r²SCAN (VASP) gives Sb on C's site at the intrinsic stacking fault on (111) in C (space group Fd-3m) (charge 0, with its carrier, as in a heavily doped crystal, relative to its site in the bulk) (remark: not checked against measurements) a relative energy of the site with local hexagonal stacking at a distance of 0.3 Å from the middle of the fault of -0.615 eV, a relative energy of the site with local hexagonal stacking at a distance of 1.8 Å from the middle of the fault of -0.204 eV, a segregation energy in a cubic-stacked layer 2.3 Å from the fault centre of -0.199 eV, a segregation energy in a cubic-stacked layer 3.9 Å from the fault centre of 0.183 eV and a segregation energy in a cubic-stacked layer 10.1 Å from the fault centre of 0.002 eV.
r²SCAN (VASP) gives zinc on a silver site at a coherent twin boundary (CTB) on (111) in elemental silver (Ag) (space group Fm-3m) (bulk site taken as the zero of energy) (remark: not checked against measurements) a relative energy of the site with local hexagonal stacking at a distance of 0.0 Å from the middle of the fault of -0.011 eV, a segregation energy in a cubic-stacked layer 2.4 Å from the fault centre of 0.000 eV and a segregation energy in a cubic-stacked layer 4.8 Å from the fault centre of -0.001 eV.
RPBE on rescaled r²SCAN geometries (VASP) gives Cu on Au's site at the coherent twin boundary on (111) in Au (space group Fm-3m) (relative to its site in the bulk) (remark: not checked against measurements) a relative energy of the site with local hexagonal stacking at a distance of 0.0 Å from the middle of the fault of 0.012 eV and a segregation energy in a cubic-stacked layer 2.4 Å from the fault centre of 0.008 eV.
PBEsol predicts that the solute Zn on the (100) surface of Cu (space group Fm-3m) (unreconstructed, with the step along [011], on the vicinal (9 -1 1) surface with terraces 11.4 Å wide, one Zn per 7.6 Å of step, relative to Zn in place of a top-layer Cu atom in the terrace's middle) (remark: not checked against measurements) has a site energy E_site of an impurity substituting for a host Cu atom in the step-edge row of -0.02 eV, a site energy for substitution of a top-layer Cu atom at the foot of the step of 0.11 eV, an E_site (solute adatom attached to the step, μ_Cu = E_bulk per atom) of 0.16 eV and an E_site (solute adatom on the terrace, μ_Cu = E_bulk per atom) of 0.59 eV.
RPBE on rescaled PBEsol geometries gives the Mg solute atom at the (110) surface of molybdenum (Mo) (space group Im-3m) (referenced to substitutional Mg on a mid-terrace Mo site in the topmost layer, unreconstructed stepped (5 4 -1) with 11.5 Å terraces and step edges parallel to [1-11], one Mg every 8.1 Å along the step direction) (remark: not checked against measurements) a site energy E_site of an impurity substituting for a host Mo atom in the step-edge row of -0.19 eV, a site energy for substitution of a top-layer Mo atom at the foot of the step of 0.86 eV, an E_site (solute adatom attached to the step, μ_Mo = E_bulk per atom) of -0.36 eV and an E_site (solute adatom on the terrace, μ_Mo = E_bulk per atom) of 0.23 eV.
RPBE on rescaled PBEsol geometries gives the W solute atom at the (0001) surface of ruthenium metal (Ru) (space group P6_3/mmc) (A step (close-packed, square microfacet) of the unreconstructed stepped (01-19) surface, 10.5 Å mean terrace width, A/B steps alternating, 1 W every 8.1 Å along the step, referenced to substitutional W on a mid-terrace Ru site in the top layer) (remark: not checked against measurements) a site energy E_site of an impurity substituting for a host Ru atom in the step-edge row of 0.27 eV, a site energy for substitution of a top-layer Ru atom at the foot of the step of -0.26 eV, an E_site (solute adatom attached to the step, μ_Ru = E_bulk per atom) of 0.52 eV and an E_site (solute adatom on the terrace, μ_Ru = E_bulk per atom) of 1.73 eV.
HSE06 on r²SCAN geometries (VASP) gives O on Si's site at the triple Shockley stacking fault (5,3) on (0001) in SiC (space group P63mc) (4H polytype, Zhdanov numbers counted towards the Si face, charge 0, relative to its hexagonal site in the bulk) (remark: not checked against measurements) a relative defect energy ΔE at a cubic (k) site 0.9 Å from the fault mid-plane towards the anion-polar face of 0.000 eV and a relative energy of the site with local hexagonal stacking 1.6 Å from the fault midplane on the cation-face side of -0.007 eV.
HSE06 on r²SCAN geometries (VASP) gives He interstitial at the (111) coherent twin boundary in gallium(III) phosphide (GaP) (space group F-43m) (rotation twin, 0 charge state, zero of energy at the guest's most stable bulk position) (remark: not checked against measurements) a relative defect energy ΔE at a site with 3 gallium and 3 phosphorus neighbours, 0.1 Å from the fault mid-plane on the anion-face side of -0.214 eV.